Crystal & Symmetry & System & Method & Remark & Result \\
\hline
Os & P63/mmc & Ir on Os's site & RPBE on r²SCAN geometries & not checked against measurements & E$_{sol}$(Ir) vs. bulk Ir -0.03 eV \\
ferroelectric o-phase (Pca21) Hf$_{0.5}$Zr$_{0.5}$O$_2$ (001) layer between two grounded Mo (110) contacts & - & 8 cation planes thick, ordered alloy, bcc Mo strained to fit the film, abrupt single-domain model, polarization counted from cubic fluorite, with 1/2 F added for each outermost cation at its top interface, at the bottom electrode & r²SCAN+rVV10 & this method missed its lab check; includes any change in the interface's bonding & Φ$_n$(P away from electrode) − Φ$_n$(P toward electrode) 0.01 eV; effective screening length 0.001 Å \\
bare Ta(110) & - & surface Ta atom (bonded to 10 Ta, and to Cl of the adsorbate; level with the adsorbate-free surface's top heavy atom; one of 5 alike) beside the adsorbed product of the step SiH2Cl* → SiH2* + Cl* (earlier: SiH2Cl2 dissociates at its bond to Cl), coverage 0.81 per nm² & r²SCAN ΔSCF on r²SCAN+rVV10 geometries & its lab check passed, but had no case like this; the product may have lower forms & Ta 4f7/2 binding energy (referenced to the Fermi level, calibrated to one measured line) 22.10 eV; ΔBE(Ta 4f7/2) vs. the substrate peak 0.53 eV; initial-state contribution to the Ta 4f7/2 core-level shift relative to the substrate peak 0.63 eV; Ta 4f7/2 final-state shift vs. the substrate line -0.10 eV \\
the reaction NiCp2* → Ni(Cp)* + (Cp)* on Ni/Si-terminated NiSi(111) precovered with 7.8 Ni per nm² & - & 1.54 nm² cell & harmonic transition-state theory on RPBE//rev-vdW-DF2 & an adsorbate's ring lies on the surface, and has nearly left its metal; may be too fast, as any rise to the separated fragments isn't counted & log10 of the forward rate constant in s⁻¹ at 200 °C 13.0; log10 of the forward rate constant in s⁻¹ at 300 °C 13.1; log10 of the forward rate constant in s⁻¹ at 400 °C 13.1 \\
IGZO (InGaZnO$_4$) & - & primary knock-on oxygen atom, layered, Ga/Zn-ordered structure, axes b < a < c, bonded to 2 Ga and 2 Zn, 182-atom cell at 0 K, kicked along [0.39 -1 -0.17], 62° from pointing at a bonded neighbour, on a line that passes 0.5 Å from the O atom 4.2 Å ahead, one trajectory after a recoil of 14.3 eV & r²SCAN molecular dynamics & - & final PKA displacement 3.9 Å \\
gas-phase ligand exchange Sc(Me-amd)3 + AlH3 → ScH(Me-amd)2 + AlH2(Me-amd) & - & Me-amd: N,N'-dimethylacetamidinate & ωB97X-D3(BJ) & - & r(Sc–H) for the bond formed in the first product 1.84 Å; Sc-H Mayer BO (bond formed, product 1) 0.91; Hirshfeld charge of Sc in the first product 0.51 e; distance between the newly bonded Al and N atoms in the second product 1.93 Å; Mayer bond index for the Al-N bond formed in the second product 1.31; net charge on Al in the second product from Hirshfeld population analysis 0.39 e \\
alpha-quartz SiO2 & P3221 & F on O's site next to Sn on Si's site, in its lowest form at each charge & HSE06 & not checked against measurements & defect relaxation volume in charge state +1 at E$_F$ = E$_{VBM}$ 5.7 Å^3; relaxation volume ΔV$_{rel}$ of the +1 charge state, Fermi energy at the conduction band edge 22.6 Å^3; dE_f/dε_∥ ((001) biaxial strain, tension positive, charge state +1, E$_F$ = E$_{VBM}$) -22 meV/%; rate of change of the formation energy with uniaxial-stress tensile strain along [100], q = +1, Fermi energy at the valence band edge, lowest value over orientations -55 meV/%; upper limit over orientations of the formation energy vs. tensile strain slope, uniaxial stress along [100], charge +1, Fermi energy at the valence band edge 50 meV/% \\
(0001)-oriented β-Si$_3$N$_4$ with 6.0 F per nm² and 6.0 NH per nm² & - & Cl atom (bonded to Al; one of 3 alike) of intact adsorbed AlCl3, coverage 0.67 per nm² & HSE06 ΔSCF on r²SCAN+rVV10 geometries & its lab check passed, but had no case like this & Cl 2p3/2 core-level binding energy (CLBE, from the surface's pre-adsorption vacuum level, aligned to one measured peak) 204.61 eV \\
fcc Al Σ11 (113)[1$\bar{1}$0] symmetric tilt GB with Zn at the boundary & - & 1.08 solute atoms per nm² & RPBE & the same calculation in r2SCAN missed its lab check & segregation energy at the most favorable segregation site, referenced to the lowest-energy bulk Al site (negative means segregation is favorable) -0.06 eV \\
MoO$_2$Br$_2$ adsorbed on Mo(321) already carrying 12.6 NH adsorbates per square nanometre & - & 1.11 nm² cell & r²SCAN+rVV10//rev-vdW-DF2 & the same calculation in rev-vdW-DF2 missed its lab check on clean surfaces; it may split as it lands; a ligand has nearly left the adsorbed molecule & E$_{ad}$ (negative = bound) -4.15 eV \\
non-crystalline Ga-Zn oxide of metal composition Ga:Zn = 5:1 & - & O atom (neighbours Ga at 1.85 Å (which has 5 O), Ga at 1.90 Å (3 O), Zn at 1.97 Å (5 O); 3.24 Å from the defect) at an O vacancy (charge 0; the missing O was bonded to 3 Ga; nearest metals Ga at 1.5 Å, Ga at 1.7 Å, Ga at 2.9 Å, Ga at 3.0 Å and Zn at 3.5 Å) & r²SCAN with a full core hole & such values missed their lab check; a learned potential made the glass & shift in the O K-edge absorption threshold with respect to the same atom without the defect -0.33 eV; O K-edge XANES centroid shift (same atom, with defect minus without) 0.15 eV \\
shorted FeCAP made of (001)-oriented Pca21 Hf$_{0.5}$Zr$_{0.5}$O$_2$ and (111)-oriented, titanium-terminated TiN electrodes & - & 8 cation planes thick, ordered alloy, rock-salt TiN strained to fit the film, abrupt single-domain model, polarization counted from cubic fluorite, with Ta in place of the metal of the electrode's first plane at its top interface, polarized toward the top interface & PBEsol on r²SCAN+rVV10 geometries & not checked against measurements & out-of-plane electric field in the film (negative when opposite to the polarization) 1.9 MV/cm \\
the aqueous cleavage of the Sn-O bond of Sn(OH)F2-OSn(OH)3 (a cluster model of SnO2) by H2O2 (keeping its O-O bond) & - & 3 further explicit waters, etchant at 1 mol/L, a path on which the metal first binds the new group & ωB97M-V/SMD//B3LYP-D4 & this method missed its lab check; no saddle was found, so a constrained structure stands in for it; includes the metal's uptake of water; the metal may hold too few waters; forms with a further bridge, which can be much lower, were left out & Gibbs free energy ΔG at 25 °C of the second transition state, in which the Sn–O bond breaks and H is transferred, referenced to infinitely separated reactants -75.3 kJ mol⁻¹ \\
hexagonal lanthanum oxide & - & hafnium-on-lanthanum substitution complexed with an yttrium-on-lanthanum substitution, charge 0, spin 1/2, about C1 symmetry, nucleus: La with 7 O at 2.37 to 3.11 Å, 3.62 Å from the atom with the most spin & DD-PBE0 on HSE06 geometries & the isotropic part lacks core polarization & isotropic hyperfine constant a$_{iso}$ of ¹³⁹La 51.2 MHz; ¹³⁹La dipolar hyperfine term A$_{dip}$ (A∥ = A$_{iso}$ + 2A_dip) 7.93 MHz \\
antipolar orthorhombic (Pbca) HfO2 with La on 12.5% of the cation sites and compensating vacancies on 3.12% of the O sites & - & clamped to the polar phase's (001) plane at -2% biaxial strain, in its own lowest orientation, one quasi-random Hf28La4O62 cell & PBEsol & not checked against measurements & calculated VBM–CBM gap (counting any defect levels) 3.87 eV \\
HZO (HfZrO$_4$) & Pc & yttrium-on-hafnium substitution, polar orthorhombic phase, Hf and Zr in alternate (001) planes, charge +1, spin 1, about C1 symmetry, nucleus: Zr with 7 O at 2.06 to 2.24 Å, 4.21 Å from the atom with the most spin & r²SCAN on HSE06 geometries & a lower, rearranged state exists; the defect's images may have set the spin's place & ⁹¹Zr quadrupole coupling constant C$_Q$ 31.6 MHz; spin density integrated over the atom's Voronoi cell -0.019 electrons \\
tantalum carbide (TaC) & Fm$\bar{3}$m & freestanding (111) thin film (t = 1.16 nm), 9 atomic layers, both faces Ta-terminated, 300 K, current along [1-21] & r²SCAN & not checked against measurements & ballistic conductance per unit width 6.48 G₀/nm; conductance per unit cross-section in the ballistic limit 0.432 ×10¹⁵ S/m²; ballistic conductance per unit area normalised by its bulk value 0.391; (σ/τ)/(σ/τ)_bulk at equal constant τ 0.173 \\
an intermediate of the gas-phase ligand exchange MoOCl3 + Al(C2H5)3 → MoO(C2H5)Cl2 + Al(C2H5)2Cl & - & doublet, with both the old and the new bonds, off the path & ωB97X-D3(BJ) & - & S$_{rel}$ (298 K, 1 bar, separated reactants as zero) -207.6 J/(mol K); Hirshfeld fragment charge (first reactant) -0.08 e; excess of spin-up over spin-down electrons on the first reactant's atoms 0.96 \\
Al(CH$_3$)$_3$* on Al/Rh-terminated RhAl(110) precovered with 3.0 PF$_3$/nm² & - & 1.01 nm² cell & rev-vdW-DF2 & a rough estimate, and no saddle & E$_{barrier}$ for adlayer penetration, from the gas phase 0.11 eV \\
diamond cubic Si & Fd-3m & Au on Si's site next to Bi on Si's site, net spin 3 μB at charge +1 and 2 μB at charge 0, in a metastable form at charge 0 & HISS & the spin is unsure; this method missed its lab check & (+/0) level relative to the valence band maximum 0.38 eV; (+/0) level's depth below the conduction band minimum 1.04 eV \\
non-crystalline Ga-Zn oxide of metal composition Ga:Zn = 1:2 & - & O atom (neighbours Ga at 1.81 Å (which has 4 O), Ga at 1.82 Å (4 O), Zn at 2.01 Å (4 O); 3.4 Å from the defect) at an O vacancy holding one H (charge +1; as H on metal; the missing O was bonded to 1 Ga and 3 Zn; nearest metals Zn at 1.8 Å, Zn at 1.9 Å, Zn at 2.8 Å, Ga at 3.0 Å and Zn at 3.2 Å) & LAK on r²SCAN geometries & such values missed their lab check; a learned potential made the glass; includes a lasting rearrangement of the glass & ¹⁷O NMR quadrupolar coupling parameter C_Q 4.35 MHz; η (EFG) 0.79 \\
oxygen vacancy in a stack of (010)-oriented monoclinic HfO$_2$ between two Mo(110) electrodes & - & 9.2 Å from the electrode's outer plane at interface 1, in the monoclinic HfO2, at a site bonded to 4 Hf, 9.4×10¹³ per cm² & r²SCAN & one site in one model; not checked against measurements & defect formation energy, E$_F$ set by the metal electrode, μ from the total energy of the O$_2$ molecule 6.76 eV; O scavenging energy with the electrode interior taking up this site's O interstitially (negative = energy gain) 5.98 eV; ΔE(O: this site → nearer interface), negative if favorable 2.07 eV \\
H-terminated Ge(110) except at the reaction site & - & reaction F* + H* → HF(g) (recombinative desorption) at two bonded surface atoms (Ge-F and Sn-H), 1.36 nm² cell & HSE06-D3(BJ)//r²SCAN+rVV10 & r2SCAN+rVV10 missed its lab check on barriers & energy barrier 2.05 eV; ΔE‡_rev (adsorbed products) 1.12 eV \\
N-doped m-HfO$_2$ (P21/c), 3.12% of anion sites substituted, with 1.56% compensating O vacancies & - & clamped to the polar phase's (001) plane at -2% biaxial strain, in its own lowest orientation, Hf32O61N2 cell & LDA & not checked against measurements & calculated VBM–CBM gap (counting any defect levels) 3.45 eV \\